Er1 Ga4 Ni1 (Cmcm, orthorhombic) / DFT-r2SCAN / EFG Vzz (Ni) -1.71 ×10²¹ V/m² / EFG asymmetry (Ni) 0.40 / Ni quadrupolar coupling magnitude 6.71 MHz / highest zero-field quadrupole resonance frequency of the Ni nuclei 3.44 MHz
Ag4 Te1 (I4/m, tetragonal) / DFT-r2SCAN / CIELAB lightness L* 78 / CIELAB a* -4 / CIELAB yellow-blue coordinate b* 1 / chroma C* 4
CuAuAl (Ama2) / DFT-r2SCAN / Al quadrupolar coupling magnitude 2.18 MHz / highest zero-field quadrupole resonance frequency of the Al nuclei 0.624 MHz
Dy1 Rh1 Zn1 (Pnma, orthorhombic) / DFT-r2SCAN / incompressibility 112 GPa